Calculated properties

ZrGe2Si3N8 (#44), As_N center (next to 1 Ge and 3 Si), 1/16 substitution; vdW-DF-cx (remark: doubtful: it includes the strain energy of another functional's geometry); ΔE_sub 3.8 eV
hexagonal molybdenum ditelluride, vanadium replacing Mo, 1/8 substitution; HSE06 (remark: doubtful: it includes the strain energy of another functional's geometry); ΔE_sub 0.0 eV